Simulation summary

1. Na2PdC2 (P-3m1): DD-r²SCANH with spin-orbit coupling smallest vertical gap relative to the band gap Eg, both from DD-r2SCANH 0.12 eV
2. ArCaCl2 (R-3m): DD-r²SCANH smallest vertical gap relative to the band gap Eg, both from DD-r2SCANH 0.05 eV
3. Na2SiN2 (Ibam): DD-r²SCANH smallest vertical gap relative to the band gap Eg, both from DD-r2SCANH 0.33 eV
4. LiAsSe2 (R-3): DD-r²SCANH with spin-orbit coupling smallest vertical gap relative to the band gap Eg, both from DD-r2SCANH 0.05 eV
5. KNbWO6 (P3): DD-r²SCANH with spin-orbit coupling smallest vertical gap relative to the band gap Eg, both from DD-r2SCANH 0.04 eV
6. Cs3P7 (R3c): DD-r²SCANH with spin-orbit coupling smallest vertical gap relative to the band gap Eg, both from DD-r2SCANH 0.00 eV
7. CsLaTe2 (R-3m): DD-r²SCANH with spin-orbit coupling smallest vertical gap relative to the band gap Eg, both from DD-r2SCANH 0.53 eV
8. Rb3AuC4 (R-3m): DD-r²SCANH with spin-orbit coupling smallest vertical gap relative to the band gap Eg, both from DD-r2SCANH 0.06 eV
9. ReNCl4 (I4): DD-r²SCANH with spin-orbit coupling smallest vertical gap relative to the band gap Eg, both from DD-r2SCANH 0.18 eV
10. K4Tl2SCl4 (P4/mnc): DD-r²SCANH with spin-orbit coupling smallest vertical gap relative to the band gap Eg, both from DD-r2SCANH 0.00 eV
11. elpasolite Rb2KScF6 (Fm-3m): DD-r²SCANH with spin-orbit coupling smallest vertical gap relative to the band gap Eg, both from DD-r2SCANH 0.00 eV
12. CuScS2 (P3m1): DD-r²SCANH with spin-orbit coupling smallest vertical gap relative to the band gap Eg, both from DD-r2SCANH 0.71 eV
13. Na2Ta3Cl9 (C2/m): DD-r²SCANH with spin-orbit coupling smallest vertical gap relative to the band gap Eg, both from DD-r2SCANH 0.04 eV
14. SrHf4O9 (I-4): DD-r²SCANH with spin-orbit coupling smallest vertical gap relative to the band gap Eg, both from DD-r2SCANH 0.08 eV
15. YCl3 (R-3): DD-r²SCANH with spin-orbit coupling smallest vertical gap relative to the band gap Eg, both from DD-r2SCANH 0.22 eV
16. cubic KAlO2: DD-r²SCANH smallest vertical gap relative to the band gap Eg, both from DD-r2SCANH 0.00 eV
17. Li2MgSiO4 (Pmn2_1): DD-r²SCANH smallest vertical gap relative to the band gap Eg, both from DD-r2SCANH 0.07 eV
18. SrCuSeF (P4/nmm): DD-r²SCANH with spin-orbit coupling smallest vertical gap relative to the band gap Eg, both from DD-r2SCANH 0.00 eV
19. La3SbSe3 (R3c): DD-r²SCANH with spin-orbit coupling smallest vertical gap relative to the band gap Eg, both from DD-r2SCANH 0.00 eV
20. Li3BeO(PO4) (P2_1): DD-r²SCANH smallest vertical gap relative to the band gap Eg, both from DD-r2SCANH 0.02 eV
21. CsRbZrF6 (R3): DD-r²SCANH with spin-orbit coupling smallest vertical gap relative to the band gap Eg, both from DD-r2SCANH 0.02 eV
22. LiHgCl3 (I-4m2): DD-r²SCANH with spin-orbit coupling smallest vertical gap relative to the band gap Eg, both from DD-r2SCANH 0.98 eV
23. NaAuCO3 (Pnma): DD-r²SCANH with spin-orbit coupling smallest vertical gap relative to the band gap Eg, both from DD-r2SCANH 0.00 eV
24. rhombohedral CsPbF3: DD-r²SCANH with spin-orbit coupling smallest vertical gap relative to the band gap Eg, both from DD-r2SCANH 0.03 eV
25. LaSeI (R-3m): DD-r²SCANH with spin-orbit coupling smallest vertical gap relative to the band gap Eg, both from DD-r2SCANH 0.26 eV
26. TlAgTeO3 (Iba2): DD-r²SCANH with spin-orbit coupling smallest vertical gap relative to the band gap Eg, both from DD-r2SCANH 0.03 eV
27. Ba2Hf3O8 (Cmmm): DD-r²SCANH with spin-orbit coupling smallest vertical gap relative to the band gap Eg, both from DD-r2SCANH 0.20 eV
28. SrTi2O5 (Pmmn): DD-r²SCANH with spin-orbit coupling smallest vertical gap relative to the band gap Eg, both from DD-r2SCANH 0.00 eV
29. Bi2O2IBr (P4mm): DD-r²SCANH with spin-orbit coupling smallest vertical gap relative to the band gap Eg, both from DD-r2SCANH 0.26 eV
30. Pb2ScSbO6 (R3): DD-r²SCANH with spin-orbit coupling smallest vertical gap relative to the band gap Eg, both from DD-r2SCANH 0.00 eV
31. calcite-type NaNO3: DD-r²SCANH smallest vertical gap relative to the band gap Eg, both from DD-r2SCANH 0.31 eV
32. Rb3VSe4 (Pnma): DD-r²SCANH with spin-orbit coupling smallest vertical gap relative to the band gap Eg, both from DD-r2SCANH 0.00 eV